With r²SCAN+rVV10, we obtain for single Au atom on unsupported 1H-phase WSe$_{2}$ monolayer with one W atom removed (remark: this method missed its lab check) a binding strength at the deepest site, measured from the isolated atom (positive if bound) of 3.90 eV, an energy at the top of the pass-through barrier, relative to the atom far from the sheet of -3.65 eV, an adsorption energy at the most stable site relative to bulk Au, negative if more stable than the bulk of -0.08 eV, a formation energy of the pass-through transition state, referenced to bulk Au of 0.17 eV, an energy relative to an adatom on the pristine sheet at its deepest site of -2.95 eV and an energy relative to an adatom on the pristine sheet at the transition state for passing through of -2.70 eV. Calculations on Mg⁺ production in the gas phase through e⁻ + MgS → Mg⁺ + S + 2e⁻ with r²SCAN-D4//ωB97X-D3(BJ) (remark: not checked against measurements) yield a thermodynamic threshold energy at 0 K of 9.70 eV. Calculations on a Zn atom (bonded to 4 O; 3.47 Å from the defect) at an O vacancy (charge 0; the missing O was bonded to 1 Ga and 2 Zn; nearest metals Zn at 1.4 Å, Zn at 1.6 Å, Ga at 1.6 Å, Zn at 3.5 Å and Ga at 3.6 Å) in underdense amorphous InGaZnO$_{4}$ of density 5.24 g/cm³ with HSE06 on r²SCAN geometries (remark: such values missed their lab check; a learned potential made the glass) yield a nuclear quadrupole coupling constant C_Q of ⁶⁷Zn of -18.9 MHz. With r²SCAN on r²SCAN+rVV10 geometries, we obtain for a surface O atom (bonded to In, and to Mo of the adsorbate; 1.0 Å above the adsorbate-free surface's top heavy atom) beside reacted MoO2Cl2 (split into ClMoO2 (on In and O) and Cl (on In)) on clean In$_{2}$O$_{3}$(111) (bixbyite, space group Ia-3) (coverage 0.56 per nm²) (remark: other products may be lower) a Bader effective charge of oxygen in the ground state of -0.95 e and a final-state Bader charge of O, including the core-hole charge of -0.62 e. Calculations on antipolar orthorhombic (Pbca) HfO2 with Mg on 3.12% of the cation sites and compensating vacancies on 1.56% of the O sites (clamped to the polar phase's (001) plane at +3% biaxial strain, in its own lowest orientation, one quasi-random Hf31MgO63 cell) with LDA (remark: not checked against measurements) yield a total energy difference with respect to the Pca2_1 ferroelectric film of -35.4 meV per formula unit. With r²SCAN+rVV10, we obtain for the polar Pca2₁ phase of ZrO$_{2}$ with 12.5 cat.% In and 12.5 cat.% Nb (stress-free, one quasi-random Zr24In4Nb4O64 cell, uniform polarization reversal through the tetragonal structure) a mean anion–cation relative displacement of 0.564 Å and an effective charge per anion over the polarisation reversal path of -1.98 e. Calculations on the conversion of surface-bound RuF5 and BH2 into surface-bound RuF4 and BH2F on Ru(0001) with harmonic transition-state theory on rev-vdW-DF2 (remark: this method missed its lab check on barriers; a bond is so stretched that an adsorbate may be little more than its pieces; further bonds break past the saddle) yield a log10 of the reverse rate constant in s⁻¹ at 300 °C, per site at unit coverages of -3.9. With ωB97M-V//PBE0-D3(BJ) in PySCF, we obtain for the gas-phase reaction Al(CH3CH(CH3)O)(N(CH3)2)2 → Al(CH3CH(CH2)O)(N(CH3)2) + HN(CH3)2 (remark: not checked against measurements) a ΔH_298K of reaction of 171.9 kJ/mol.